First-principles data

r2SCAN+U gives MgNiCrO(PO₄)₂ in Pnma a NV (300 K) of 2.3e+20 cm^-3, a VB1–VB2 splitting in the spin channel of the VBM of 0.00 eV and a ΔE to VB top of opposite spin of 0.40 eV.
r2SCAN+U predicts that VO2 in Pnma has a NV (300 K) of 6.7e+19 cm^-3, a VB1–VB2 splitting in the spin channel of the VBM of 0.00 eV and a ΔE to VB top of opposite spin of 2.40 eV.